Computed values

SevenNet-0 (machine-learned potential) gives CoGe2Al6 [P-62m] (remark: without LO-TO splitting) a highest Γ-point phonon frequency of 293 cm^-1.
BLYP gives Ta₂CrRu [P4/mmm, No. 123] a minimum optical phonon frequency ω_min at the Γ point (imaginary modes negative) of 87.54 cm^-1.
HSE predicts that NiAgAl [Cmcm, No. 63] (remark: doubtful: it relaxed to a cell whose proportions differ from the given one's by over 8%) has an electronic DOS in a window of about ±0.2 eV centered on the Fermi energy of 0.266 states/eV per atom.
AM05 gives Pt₉AlGa₂ [P-3m1, No. 164] an electronic DOS in a window of about ±0.4 eV centered on the Fermi energy of 0.578 states/eV per atom and a mixing energy relative to Pt₃Al and Pt₃Ga in the Pm-3m structure of 0.477 meV per atom.